Simulation summary

unpassivated germanium (100) in the p(2×2) tilted-dimer structure, surface Ge atom (bonded to 3 Ge, and to N of the adsorbate; 0.5 Å below the adsorbate-free surface's top heavy atom) beside the adsorbed product of the step NH3 → NH2* + H* (NH3 dissociates at a bond to H), coverage 0.78 per nm² / r2SCAN ΔSCF on r2SCAN+rVV10 geometries (remark: a 3p hole stands in for the 3d one; the product may have lower forms) / Ge 3d5/2 BE (vs. E<sub>vac</sub> of the adsorbate-free surface, one-point calibration to experiment) 34.05 eV / Ge 3d5/2 binding energy shift relative to the substrate peak 0.25 eV / initial-state contribution to the Ge 3d5/2 core-level shift relative to the substrate peak -0.02 eV / core-hole screening contribution to the Ge 3d5/2 BE shift relative to the substrate signal 0.27 eV
bare Si0.5Ge0.5(100), with buckled dimers (p(2×2)), surface Ge atom (bonded to Si and 2 Ge, and to C of the adsorbate; 0.5 Å below the adsorbate-free surface's top heavy atom) beside intact adsorbed C2H4, coverage 0.82 per nm² / HSE06 ΔSCF on r2SCAN+rVV10 geometries (remark: one random arrangement of the alloy; a 3p hole stands in for the 3d one) / Ge 3d5/2 BE (vs. E<sub>vac</sub> of the adsorbate-free surface, one-point calibration to experiment) 33.93 eV / Ge 3d5/2 binding energy shift relative to the substrate peak -0.01 eV